When a Ga atom (neighbours O at 1.83, 1.84 and 1.84 Å; H at 1.60 Å; nearest metal Zn at 2.94 Å; 1.6 Å from the defect) at an O vacancy holding one H (charge -1; as H on metal; the missing O was bonded to 1 Ga and 3 Zn; nearest metals Ga at 1.7 Å, Zn at 1.8 Å, Zn at 2.1 Å, Ga at 3.7 Å and In at 3.7 Å) in low-density amorphous InGaZnO₄ (4.75 g/cm³) is calculated with HSE06 on r2SCAN geometries (remark: such values missed their lab check; a learned potential made the glass; it may ionize in a larger cell; metals trap two of the electrons, and in HSE06 such forms are almost never as stable as charge +1), the ⁷¹Ga quadrupolar coupling constant C_Q is 15.9 MHz and the η (EFG) is 0.61.